interfacial Si dangling bond (O₂Si back-bonds) at the Si(001)/SiO2 interface, structural model 2, at a depth of 0.9 Å in amorphous SiO2 from interface 1 / HSE06 (remark: one site in one model; shallow levels aren't counted; the defect moves or rebonds away from this site) / defect charge stable across the Si bandgap: 1 e